First-principles data

DFT-r2SCAN predicts that Cu2GaAlSe2S2 (space group C2) has an IR intensity of the strongest mode of 438 km/mol per formula unit, a total integrated infrared absorption intensity per unit volume of 12.41 km/mol per Å³, an IR intensity ratio I_max/ΣI of 22 % and a maximum phonon frequency ω_max at the Gamma point (no NAC) of 417 cm⁻¹.